First-principles data

crystal  symmetry  system  method  result
Ga₂Cr₃V₃  Pmm2  -  GGA-PBE  heat of formation -0.1 eV atom⁻¹
Cu₅Mg₃  C222  uniaxially strained by +2% along [001]  GGA-PBE  theoretical band-gap energy 0.0 eV
Na₂CO₃  P6₃/mmc  under biaxial strain of +4.5% in the (0001) plane, other dimensions fixed  HSE06@PBE  theoretical direct gap E_g,dir 4.731 eV
ZrAl₂BaO₆  R32  under an applied pressure of 2 GPa  GGA-PBEsol  lattice parameter a 5.316 Å; c 13.02 Å; ρ_calc 5.916 g/cm3; ⟨d_NN⟩ 1.984 Å; shortest bond length from Ba to its first coordination sphere 2.475 Å; maximum first-shell bond length around barium 2.841 Å
GeF₂  P2₁2₁2₁  under biaxial strain of +1% in the (100) plane, other dimensions fixed  rev-vdW-DF2  average electron effective mass 1.20 m₀
NbRuBa₂O₆  P4/mmm  +1.5% (110) biaxial strain  vdW-DF2  volume per atom 15 Å^3/atom
CdBeSi₂P₄  I-4  under an applied pressure of 16 GPa  LDA  theoretical band-gap energy 0.9 eV
Al₄PAs₂Sb  R3m  uniaxially strained by +1% along [0001]  r²SCAN  volume per atom 24 Å^3/atom
Al₂BiLuO₆  R3  -2.4% (0001) biaxial strain  mBJ  average electron effective mass 0.51 m₀
CrMnOS  Pm  -  GGA-PBE  total magnetic moment per atom 0.0 μ_B/atom
Sb2Te3  -  sheet  GGA-PBEsol  mean in-plane stiffness (2D Young's modulus) 58.37 N/m
ZrGeO₄  I-4m2  -  r2SCAN+rVV10  elastic stiffness constant C13 150.9 GPa; elastic stiffness constant C33 278.7 GPa; elastic stiffness constant C44 41.84 GPa; Poisson's ratio ν_H in the Hill approximation 0.365; longitudinal sound velocity v_l (polycrystalline) 7.384 km s⁻¹; speed of sound (shear waves, polycrystal) 3.407 km s⁻¹